Calculated properties

PBEsol predicts that cubic YOF [F-43m] has a ΔE relative to P4/nmm of 38.61 meV/atom.

PET-OMat-S (machine-learned potential) gives tungsten trisulphide [P6/mmm, no. 191] (remark: doubtful: it includes the strain energy of another functional's geometry) a ΔE relative to P4/nmm of 24.65 meV/atom.

rVV10 predicts that stannous oxide [F$\bar{4}$3m, no. 216] has a ΔE relative to P4/nmm of 435.8 meV/atom.

r2SCAN predicts that WO3 [Pm-3m] (remark: doubtful: it includes the strain energy of another functional's geometry) has a ΔE relative to P4/nmm of 35.34 meV/atom.